DFT results

compound & system & method & remark & mean CN_eff(Sr) & avg. bond length (Sr) [angstrom] & average Bader charge on the strontium atoms [e] & minimum distance between Sr and the oxygen vacancy [angstrom] & average change in host bond vectors far from the dopant sites [angstrom] \\
\hline
a free-standing (-111) film of 6 cation layers cut from monoclinic (P21/c) ZrO2 & bare, doped with 1 Sr for Zr and 1 O vacancy per 44 Å² cell, dopants in the middle layers & r2SCAN+rVV10 & not checked against measurements & 6.4 & 2.453 & 1.60 & 1.68 & 0.05 \\